Simulation summary

GGA-PBEsol run on BaCa3Mg4Bi8 in I4mm finished: mixing energy relative to BaMgBi₂ and CaMgBi₂ in the P4/nmm structure = 9.371 meV per atom